| Formula | Symmetry | Functional | Remark | Mixing enthalpy with respect to P2/m YAgSn2S4 and P2/m YAgPb2S4 [meV/atom] |
|---|---|---|---|---|
| YAgSnPbS4 | P2/m | MACE-MPA-0 (machine-learned potential) | doubtful: the cell and its end members may not have kept one structure | -8.447 |